MgRbSb(100) in P4/nmm, 12.1 Å film by TM => E_vac − E_CBM 2.55 eV
TiCoGeSi in Pmn21, (100) surface, 3.8 Å film by WC => electronic density of states near the Fermi level (within about 0.2 eV) 1.149 states/eV per atom
YNiAl3 in Pnma, (010) surface, 8.0 Å film by r²SCAN => calculated VBM–CBM gap 0.00 eV
SnNi2La2 in P4/mbm by r²SCAN+rVV10 => formation energy from the elements -0.52 eV/atom
Ti2SrO5 in C2, neutral titanium monovacancy (V_Ti) (site 3 of 3), 48-atom cell, from the pure elements by r²SCAN (remark: doubtful: the cell isn't fully relaxed) => defect formation energy 14.55 eV
SnNi2Pu2(100) in P4/mbm, 10.6 Å film by LDA (remark: not the ground state) => magnetic moment 2.08 μ_B/atom
W3TaSSe7 in Cm, neutral selenium monovacancy (V_Se) (site 6 of 7), 24-atom cell by HSE06 (remark: doubtful: the cells may differ in a second way, such as a distortion that only some of them made, so their differences needn't come from the stated change) => electronic density of states near the Fermi level (within about 0.4 eV) 0.148 states/eV per atom
BiIn4Sb3O8 in R-3m by r²SCAN (remark: doubtful) => electronic density of states near the Fermi level (within about 0.4 eV) 0.155 states/eV per atom
SrGeF6(11-20) in R-3m, 3.6 Å film by HSEsol => calculated VBM–CBM gap 8.39 eV
Sc2PdSi2 in P4/mbm by HSE06 (remark: doubtful: it includes the strain energy of another functional's geometry) => formation energy from the elements -1.04 eV/atom
Mg2SeBr2 in C2/m by r²SCAN+D3(BJ) => modulus of rigidity (Hill average) 16.96 GPa, Young's modulus E in the Hill approximation 42.48 GPa, Poisson's ratio (Hill) 0.253
AlCoLa(010) in C2/m, 8.9 Å film by r²SCAN-L (remark: doubtful: it includes the strain energy of another functional's geometry) => E_surf 1.31 J m-2
Ni4SrO8 in R-3m by r²SCAN+rVV10 => highest spin magnetic moment among all atomic sites 1.686 μ_B
C15 TiCo2 in Fd-3m, Ag substituting for Co, 1 in 16 by LDA => electronic density of states near the Fermi level (within about 0.4 eV) 1.442 states/eV per atom
Ga5ZnSc in P4/mmm, neutral interstitial boron atom (B_i), 28-atom cell by HSEsol => electronic density of states near the Fermi level (within about 0.4 eV) 0.296 states/eV per atom
InPt2MgBa in I-4m2, substitutional nickel impurity at the platinum site (Ni_Pt), 10% Ni by PBEsol => electronic density of states near the Fermi level (within about 0.4 eV) 0.489 states/eV per atom